- interface between a-Al$_{0.6}$Si$_{0.4}$O$_{1.03}$N$_{0.44}$ and 4H-SiC: DFT (r2SCAN) (remark: a learned potential made the glass) volumetric mass density of the gate dielectric 2.58 g/cm3, optical dielectric constant of the insulator 2.73
- interface between a-ScYO$_{3}$ and 4H-SiC: DFT (r2SCAN) (remark: a learned potential made the glass) volumetric mass density of the gate dielectric 4.40 g/cm3, optical dielectric constant of the insulator 3.98
- interface between a-B$_{2}$O$_{3}$ and GaN: DFT (r2SCAN) (remark: a learned potential made the glass) volumetric mass density of the gate dielectric 1.55 g/cm3, optical dielectric constant of the insulator 1.93
- interface between a-P$_{2}$Ti$_{2}$O$_{9}$ and GaN: DFT (r2SCAN) (remark: a learned potential made the glass) volumetric mass density of the gate dielectric 2.40 g/cm3, optical dielectric constant of the insulator 2.94
- amorphous Be2La2O5 on 4H-SiC: DFT (r2SCAN) (remark: a learned potential made the glass) volumetric mass density of the gate dielectric 5.30 g/cm3, optical dielectric constant of the insulator 3.81
- interface between a-Al$_{0.8}$La$_{0.2}$O$_{1.5}$ and GaN: DFT (r2SCAN) (remark: a learned potential made the glass) volumetric mass density of the gate dielectric 3.72 g/cm3, optical dielectric constant of the insulator 2.94
- interface between a-BYO$_{3}$ and GaN: DFT (r2SCAN) (remark: a learned potential made the glass) volumetric mass density of the gate dielectric 3.87 g/cm3, optical dielectric constant of the insulator 3.10
- interface between a-BaZrO$_{3}$ and 4H-SiC: DFT (r2SCAN) (remark: a learned potential made the glass) volumetric mass density of the gate dielectric 4.90 g/cm3, optical dielectric constant of the insulator 3.51
- amorphous Si0.8B0.2O1.9 on GaN: DFT (r2SCAN) (remark: a learned potential made the glass) volumetric mass density of the gate dielectric 2.18 g/cm3, optical dielectric constant of the insulator 2.14
- amorphous Ba2Y2O5 on 4H-SiC: DFT (r2SCAN) (remark: a learned potential made the glass) volumetric mass density of the gate dielectric 4.92 g/cm3, optical dielectric constant of the insulator 3.53
- interface between a-TiO$_{1.22}$N$_{0.52}$ and 4H-SiC: DFT (r2SCAN) (remark: a learned potential made the glass) volumetric mass density of the gate dielectric 3.71 g/cm3, optical dielectric constant of the insulator 6.46
- interface between a-HfMgO$_{3}$ and 4H-SiC: DFT (r2SCAN) (remark: a learned potential made the glass) volumetric mass density of the gate dielectric 6.86 g/cm3, optical dielectric constant of the insulator 3.62
- interface between a-Sc$_{2}$Si$_{2}$O$_{7}$ and GaN: DFT (r2SCAN) (remark: a learned potential made the glass) volumetric mass density of the gate dielectric 2.70 g/cm3, optical dielectric constant of the insulator 2.81
- amorphous HfO2 on GaN: DFT (r2SCAN) (remark: a learned potential made the glass) volumetric mass density of the gate dielectric 8.91 g/cm3, optical dielectric constant of the insulator 4.13
- interface between a-Si$_{0.8}$Sr$_{0.2}$O$_{1.8}$ and GaN: DFT (r2SCAN) (remark: a learned potential made the glass) volumetric mass density of the gate dielectric 2.60 g/cm3, optical dielectric constant of the insulator 2.25
- interface between a-Si$_{2}$Y$_{2}$O$_{7}$ and 4H-SiC: DFT (r2SCAN) (remark: a learned potential made the glass) volumetric mass density of the gate dielectric 3.71 g/cm3, optical dielectric constant of the insulator 2.92
- amorphous Si1O0.8N0.8 on 4H-SiC: DFT (r2SCAN) (remark: a learned potential made the glass) volumetric mass density of the gate dielectric 2.49 g/cm3, optical dielectric constant of the insulator 2.88
- interface between a-Si$_{0.8}$Sc$_{0.2}$O$_{1.63}$N$_{0.18}$ and 4H-SiC: DFT (r2SCAN) (remark: a learned potential made the glass) volumetric mass density of the gate dielectric 2.50 g/cm3, optical dielectric constant of the insulator 2.56
- interface between a-Ca$_{2}$Ta$_{2}$O$_{7}$ and 4H-SiC: DFT (r2SCAN) (remark: a learned potential made the glass) volumetric mass density of the gate dielectric 5.41 g/cm3, optical dielectric constant of the insulator 3.30
- interface between a-ZrO$_{2}$ and 4H-SiC: DFT (r2SCAN) (remark: a learned potential made the glass) volumetric mass density of the gate dielectric 5.26 g/cm3, optical dielectric constant of the insulator 4.53
- interface between a-MgTiO$_{3}$ and GaN: DFT (r2SCAN) (remark: a learned potential made the glass) volumetric mass density of the gate dielectric 3.36 g/cm3, optical dielectric constant of the insulator 3.92
- interface between a-Al$_{2}$Hf$_{2}$O$_{7}$ and GaN: DFT (r2SCAN) (remark: a learned potential made the glass) volumetric mass density of the gate dielectric 6.54 g/cm3, optical dielectric constant of the insulator 3.52
- interface between a-AlBO$_{3}$ and GaN: DFT (r2SCAN) (remark: a learned potential made the glass) volumetric mass density of the gate dielectric 2.27 g/cm3, optical dielectric constant of the insulator 2.31
- interface between a-HfMgO$_{3}$ and GaN: DFT (r2SCAN) (remark: a learned potential made the glass) volumetric mass density of the gate dielectric 6.86 g/cm3, optical dielectric constant of the insulator 3.62